First-principles data

amorphous InGaZnO₄ generated with a cooling rate of 270 K/ps, O atom (bonded to 1 Ga and 3 Zn at 1.83 to 2.24 Å), defect-free quenched configuration #3 / LAK on r2SCAN geometries (remark: such values missed their lab check; a learned potential made the glass) / quadrupole coupling C_Q of ¹⁷O -3.01 MHz